{"compound": "Ba2C12HF", "space_group": "P-6m2, #187", "method": "GGA-PBEsol", "ρ(300 K) [μΩ-cm]": 10}
{"compound": "ZnCd2Au(311)", "space_group": "Fm-3m, #225", "method": "r²SCAN", "specific surface energy [J m⁻²]": 0.2}
{"compound": "NF3", "space_group": "I-43m, #217", "method": "r²SCAN+rVV10", "E_form [eV per atom]": -0.6}
{"compound": "CuGe2AsTe", "space_group": "P21/c, #14", "method": "r²SCAN+rVV10", "V/N [Å³/atom]": 24}
{"compound": "GaY3Te6", "space_group": "Cmc21, #36", "system": "temperature: 300", "method": "derived from AMSET without the carriers' screening of phonons (r²SCAN's bands fitted to HSE06's, with spin-orbit coupling), and from the phonons' Boltzmann equation (r²SCAN)", "dimensionless figure of merit at 900 K, optimized over hole concentration, with the phonon thermal conductivity scaled from 300 K": 0.85}
{"compound": "Ga5PtEr", "space_group": "P4/mmm, #123", "method": "OFR2", "V/N [Å³/atom]": 18}
{"compound": "ordered Hf0.5Zr0.5As", "space_group": "R-3m, #166", "system": "spin-orbit: if heavy", "method": "the bands' velocities (r²SCAN, with PBEsol's spin-orbit correction)", "Drude plasma energy at the r2SCAN level, with any correction for the spin-orbit interaction [eV]": 5.84}
{"compound": "nacaphite (Na2CaPO4F)", "method": "r²SCAN", "E_form [eV per atom]": -2.9}
{"compound": "Hf3TeS5", "space_group": "P31m, #157", "method": "r²SCAN+rVV10", "remark": "without LO-TO splitting", "top zone-centre optical mode [cm^-1]": 318}
{"compound": "Ti4N3", "space_group": "I4/mmm, #139", "method": "r²SCAN", "E_form [eV per atom]": -1.7}
{"compound": "PtIrP3S", "space_group": "P21, #4", "method": "r²SCAN", "density [g cm⁻³]": 9.19, "energy above the convex hull of competing phases [meV/atom]": 23, "atomization energy per atom [eV per atom]": 5.14}
{"compound": "Ag2MgSnS4", "space_group": "I-42m", "method": "HSE06", "computed band-gap energy [eV]": 1.6}